DFT results

MACE-MPA-0 (machine-learned potential) predicts that orthorhombic TiGe (Cmcm) has a formation enthalpy of -0.60 eV per atom.
LDA predicts that hexagonal ScZr2Zn6 (P6/mmm) (remark: doubtful: it includes the strain energy of another functional's geometry) has a formation enthalpy of -0.35 eV per atom.
MS2 predicts that RbKNaSb (F-43m) (remark: doubtful: it includes the strain energy of another functional's geometry) has a formation enthalpy of -0.40 eV per atom.
HSE06 predicts that rhombohedral SrCa2Zn2Ga7 (R-3m) has a formation enthalpy of -0.37 eV per atom.
HSE06 predicts that orthorhombic Pb2CdS3 (Immm) (remark: doubtful: it includes the strain energy of another functional's geometry) has a formation enthalpy of -0.55 eV per atom.
PBEsol predicts that Ta5Nb (R-3m) has a formation enthalpy of 0.13 eV per atom.
mBEEF gives cubic Ti6Al2C (Fm-3m) a formation enthalpy of -0.44 eV per atom.
rSCAN gives orthorhombic ordered GaP0.6As0.4 (Imm2) (remark: doubtful: it includes the strain energy of another functional's geometry) a formation enthalpy of -0.49 eV per atom.